Compound  Case  Theory  Remark  Frequency of the lowest of three localized O vibrations with the host held fixed [cm^-1]  Middle of the three O normal-mode frequencies in a rigid host [cm^-1]  Wavenumber of the highest of three localised oxygen modes in a rigid host [cm^-1]
additional O atom in a-Ti47N33O20  in one cell, at the highest saddle of the easiest endless path, with nearby atoms Ti 1.79, Ti 2.11, Ti 2.13 Å away  r²SCAN  a learned potential made the glass; no mode is imaginary here, as the unstable one also moves the host  110  357  683